Simulation summary

half-Heusler ErNiBi [F-43m] was studied in HSE06 hybrid DFT, where its magnetic moment equals 1.00 μB/atom. CdMnSe2 [R3m] was studied in PBE0 (remark: not the ground state), where its magnetic moment equals 1.25 μB/atom. Within DFT (PBEsol), cubic LiRhSbYb [F-43m, No. 216] is found to have a magnetic moment of 0.09 μB/atom. Y2Mn3NiSi4 [P-4m2] was studied in MGGAC, where its magnetic moment equals 0.78 μB/atom. trigonal ErLaLi2Si2 [P-3m1, No. 164] (on the lattice of LaErCu2Si2) was studied in HISS, where its magnetic moment equals 0.51 μB/atom. C14H10Cl4FeO2S7 [P-1] was studied in HISS, where its magnetic moment equals 0.13 μB/atom. Within r2SCAN meta-GGA, rhombohedral CrTi3Zr2 [R-3m, No. 166] is found to have a magnetic moment of 0.22 μB/atom. Within DFT (PBEsol), tetragonal Fe2Ni9Si [P4/mmm, No. 123] is found to have a magnetic moment of 0.83 μB/atom. Within DFT (PBEsol), rhombohedral Co4PdPt2 [R3m, No. 160] (on the lattice of Fe2Co4Pd) is found to have a magnetic moment of 1.09 μB/atom. Within PBEsol+SOC, TaNi7 [C2/m] is found to have a magnetic moment of 0.07 μB/atom. Within HSE06 hybrid DFT, CoPt3Ni4 [Imm2] (+2% biaxial strain in the (100) plane) (remark: doubtful: the cells may be in different spin or electronic states, so their differences needn't come from the stated change) is found to have a magnetic moment of 0.86 μB/atom. Within r2SCAN meta-GGA, PuF3 [P63/m] is found to have a magnetic moment of 1.25 μB/atom.